Task: estimate the HISS result for a regular As-As bond with added H near the interface of Al2O3 on As-terminated In0.5Ga0.5As(001) (1.2 Å into the In0.5Ga0.5As from interface 1, the upper As-terminated (001) face of In0.5Ga0.5As against Al2O3) (remark: one site in one model; includes a wider rearrangement of the stack; not checked against measurements).
Answer: detachment energy of hydrogen as a free atom, with the charge state staying at +2 2.51 eV, detachment energy of hydrogen as a free atom, with the charge state staying at +1 3.11 eV, binding energy relative to an isolated H atom (positive if bound) with the Fermi level at the valence band maximum of In₀.₅Ga₀.₅As 3.11 eV, H binding energy Eb (free-atom reference, positive if bound, EF at In₀.₅Ga₀.₅As midgap) 2.76 eV and binding energy with respect to free atomic hydrogen for a Fermi level at the In₀.₅Ga₀.₅As conduction-band edge (positive means favourable) 2.34 eV

Q: What does r2SCAN+rVV10 give for the reaction 2 P (top layer) → P2(g) + a dimer vacancy (desorption of a group V dimer) at the two atoms of one dimer (bare P and bare P) on clean Ge(001)-2x1 (2.56 nm² supercell) (remark: not checked against measurements)?
A: The ΔE_rxn (separated products) is 4.29 eV.

Q: What does optB88-vdW//r2SCAN+rVV10 give for HfCl4 adsorbed on a full inhibitor layer of (dimethylamino)trimethylsilane (bound by SiMe3(NMe2) + H* → SiC3H9* + C2H7N; 2.8 per nm²) on a-SiO₂ (4.1 OH/nm²) (surface cell area 1.45 nm²) (remark: not checked against measurements; one patch of a glass that a learned potential made; the slab has a lower form)?
A: The adsorption energy of the intact molecule, negative when bound is -0.66 eV.

Task: estimate the hybrid DFT (HSE06) result for a Ge dangling bond (backed by two Si and one Ge) near the interface of SiO2 on relaxed Si0.5Ge0.5(001) (0.9 Å into the Si0.5Ge0.5 from interface 1, total charge 0, reaction: Ge• + H2O → Ge-OH + H) (remark: one path at one site in one model; the released atom ends up bonded, not free; the products have a lower arrangement; not checked against measurements).
Answer: reverse barrier 0.42 eV and energy difference between final and initial states, E_f − Ei 0.62 eV